Computed values

Compound & Symmetry & System & Theory & Ionization potential [eV] \\
\hline
KIrSe$_2$ & No. 166 & (11-20) surface, thickness t = 7.7 Å & HSE & 4.04 \\
YRuO$_4$ & No. 14 & (001) surface, thickness t = 7.2 Å & HISS+SOC & 5.98 \\